Crystal	Symmetry	Functional	Near-Fermi-level density of states (DOS, window half-width ≈ 0.2 eV) [states/eV per atom]
BaLa2Zn3	P4/mmm, tetragonal	r2SCAN	0.783